Computed values

crystal & space group & system & method & remark & result \\
\hline
zinc blende carborundum & - & W_Si, 3C polytype, charge 0, spin 1, about Td symmetry, nucleus: Si with 4 C at 1.87 to 1.89 Å, 3.12 Å from the atom with the most spin, mean of 12 alike & HSE & - & spin density integrated over the atom's Voronoi cell 0.022 electrons; s-orbital spin population in the atom's PAW sphere 0.006 electrons; p contribution to the site's PAW-sphere spin magnetisation 0.009 electrons; integrated d spin density inside the atomic PAW sphere 0.001 electrons \\
polar orthorhombic hafnium dioxide & Pca2₁ & Al_Hf-V_O associate, charge 0, spin 1/2, on the O site with 4 Hf at a mean 2.18 Å, about C1 symmetry, nucleus: Hf with 7 O at 2.06 to 2.25 Å, 3.75 Å from the atom with the most spin & HSE & the electron may be partly the host's own & spin density integrated over the atom's Voronoi cell 0.005 electrons; integrated d spin density inside the atomic PAW sphere 0.005 electrons \\
hafnium zirconate & Pc & La_Hf-Si_Hf associate, polar orthorhombic phase, Hf and Zr in alternate (001) planes, charge 0, spin 1/2, about C1 symmetry, nucleus: Hf with 7 O at 2.07 to 2.20 Å, 2.14 Å from the atom with the most spin & r²SCAN on HSE06 geometries & a lower, rearranged state exists & spin density integrated over the atom's Voronoi cell -0.009 electrons \\
c-elemental silicon & - & Au_Si-Se_Si associate, charge +2, spin 1/2, about Cs symmetry, nucleus: Si with 4 Si at 2.34 to 2.37 Å, 6.08 Å from the atom with the most spin, mean of 2 alike & r²SCAN on HSE06 geometries & - & spin density integrated over the atom's Voronoi cell 0.034 electrons \\